[RPBE at r²SCAN's lattice] wurtzite GaN, (Fe_Ga + B_Ga) complex, charge 0, C1 symmetry, local vibrational mode: the highest of 7 (remark: may lie within the host's longitudinal optical band): ω_harm = 757 cm-1
[rev-vdW-DF2] clean Ru(0001), band of the C-O stretch of O bonded to C and Ru (the higher in wavenumber of 2 such; one mode per cell) at the reacting site after the step W(CO)6 → W(CO)5* + CO*, 1.0 nm² cell (remark: such values missed their lab check in r2SCAN+rVV10; the product may have lower forms): harmonic vibrational wavenumber ν̃ = 1519 cm-1
[r²SCAN+rVV10] (101) surface of α-cristobalite SiO2 with 4.9 Q³ silanols/nm², band of the O-H stretch of weakly hydrogen-bonded OH bonded to Si (the higher in wavenumber of 2 such; 2 modes per cell) at the reacting site before the step O-H* + Mo(NtBu)2(NMe2)2 → O-Mo(NtBu)2(NMe2)* + HNMe2, 1.6 nm² cell (remark: such values missed their lab check in r2SCAN+rVV10): intensity-weighted ⟨ν̃_harm⟩ = 3773 cm-1, harmonic vibrational frequency upon H-to-D isotopic substitution = 2748 cm-1
[PBEsol] hexagonal La2O3(0001) hydroxylated to 10.0 OH groups per nm², band of the O-H stretch of weakly hydrogen-bonded OH bonded to three La (the higher in wavenumber of 2 such; one mode per cell), 1.2 nm² cell (remark: such values missed their lab check in r2SCAN+rVV10; one of several forms of this termination): harmonic vibrational wavenumber ν̃ = 3462 cm-1
[PBEsol at r²SCAN's lattice] α-quartz GeO2 (P3121, trigonal), (H_i + Al_Ge) complex, charge 0, C1 symmetry, local vibrational mode: the highest of 6, mainly a stretch of O-H: ω_harm = 3178 cm-1
[rev-vdW-DF2] hydroxylated (-111)-oriented monoclinic HfO2 surface with 2.3 × 10¹⁴ terminal and 2.3 × 10¹⁴ bridging OH per cm², band of the torsion of OH bonded to Hf (mixed with the motion of the slab's own bonds; one mode per cell) at the reacting site before the step O-H* + Si(nPr)Cl3 → O-Si(nPr)Cl2* + HCl, 1.3 nm² cell (remark: such values missed their lab check in r2SCAN+rVV10; less sure, as it couples to atoms that were held): harmonic vibrational wavenumber ν̃ = 544 cm-1
[HSE06 at r²SCAN's lattice] wurtzite AlN (P63mc), C on Al's site, charge 0, Cs symmetry, local vibrational mode: the 2nd highest of 3: ω_harm = 1009 cm-1
[r²SCAN+rVV10] clean Ir(111), loss peak (mostly the rock of CH3 bonded to C) in the infrared difference spectrum (after less before, reacting groups only, field normal to the surface, 20 cm-1 line width) of the step ZnEt* → Zn* + Et* (earlier: ZnEt2 dissociates at its bond to Et), 1.0 nm² cell (remark: such values missed their lab check in r2SCAN+rVV10; noisy force constants; the product may have lower forms): harmonic vibrational wavenumber ν̃ = 1135 cm-1
[rev-vdW-DF2] a-InGaZnO4 with 6.9 surface OH sites per nm², band of the bend of OH bonded to Al and In (the lower in wavenumber of 2 such; one mode per cell) at the reacting site after the step O-AlCl2* + H2O → O-AlCl(OH)* + HCl (earlier: AlCl3 monomer binds at O-H and loses Cl as HCl), 1.2 nm² cell (remark: such values missed their lab check in r2SCAN+rVV10; one small patch, and a learned potential made the glass; the product may have lower forms): harmonic vibrational wavenumber ν̃ = 763 cm-1
[rev-vdW-DF2] otherwise H-covered Ge(110), band of the bend of GeH bonded to three Ge (2 modes per cell) beside the reacting site before the step SiH4(g) → SiH3* + H* (at two bonded surface atoms (bare Ge and bare Ge)), 1.4 nm² cell: intensity-weighted ⟨ν̃_harm⟩ = 547 cm-1
[r²SCAN+rVV10] clean Mo(110), band of the antisymmetric C-H stretch of CH3 bonded to three Mo (the higher in wavenumber of 2 such; one mode per cell) at the reacting site before the step Me* + H* → CH4 (earlier: CH4 dissociates at a bond to H), 1.1 nm² cell (remark: such values missed their lab check in r2SCAN+rVV10): harmonic vibrational wavenumber ν̃ = 2879 cm-1, Morse estimate of the anharmonic vibrational wave number = 2729 cm-1, harmonic vibrational frequency upon H-to-D isotopic substitution = 2120 cm-1
[PBEsol] Si(100)-(2×1), with one H on each dimer atom, band of the rock of CH3 bonded to C (the lower in wavenumber of 2 such; 2 modes per cell) at the reacting site after the step Si-H* + Hf(MeCp)2Me(OMe) → Si-Hf(MeCp)2(OMe)* + CH4, 1.2 nm² cell (remark: the product may have lower forms): intensity-weighted ⟨ν̃_harm⟩ = 952 cm-1
[RPBE at r²SCAN's lattice] GaSb-I, (H_i + H_i) complex, charge 0, C1 but nearly Cs symmetry, local vibrational mode: the highest of 4, mainly a stretch of H-H: harmonic wavenumber for a supercell of 64 lattice sites with single-k-point sampling = 3993 cm-1
[PBEsol] β-Si3N4(0001) covered with NH2 (6.0 nm⁻²) and NH (6.0 nm⁻²), band of the Si-N stretch of NH2 bonded to Si (mixed with the motion of the slab's own bonds; the higher in wavenumber of 2 such; 2 modes per cell) at the reacting site after the step Ru(chd)(CO)3 → Ru(chd)(CO)2* + CO (chd = 1,3-cyclohexadiene), 1.5 nm² cell (remark: such values missed their lab check in r2SCAN+rVV10; the product may have lower forms): intensity-weighted ⟨ν̃_harm⟩ = 854 cm-1
[PBEsol at r²SCAN's lattice] zinc-blende AsGa (F-43m, cubic), (Sn_Ga + B_Ga) complex, charge +1, Cs symmetry, local vibrational mode: the 2nd highest of 3: harmonic wavenumber for a supercell of 64 lattice sites with single-k-point sampling = 513 cm-1
[PBEsol] (0001)-oriented α-Al2O3 with a hydroxylated surface (15.3 bridging OH sites/nm²), band of the O-H stretch of hydrogen-bonded OH bonded to two Al (the lower in wavenumber of 2 such; one mode per cell) at the reacting site before the step O-SiMe3* + AlMe3 → O-AlMe2* + SiMe4 (earlier: SiMe3(NMe2) binds at O-H and loses NMe2 as HNMe2), 1.4 nm² cell (remark: such values missed their lab check in r2SCAN+rVV10): harmonic vibrational wavenumber ν̃ = 3423 cm-1
[r²SCAN] monoclinic O2Zr, (Sc_Zr + N_O) complex, charge +4, at a 3-fold site of O, C1 symmetry, local vibrational mode: the highest of 2 (remark: its lab check passed, but had no case like this; the structure may be metastable in r2SCAN): ω_harm = 986 cm-1, harmonic wavenumber for a supercell of 72 lattice sites with single-k-point sampling = 987 cm-1, harmonic vibrational frequency with the defect's ¹⁴N replaced by ¹⁵N = 964 cm-1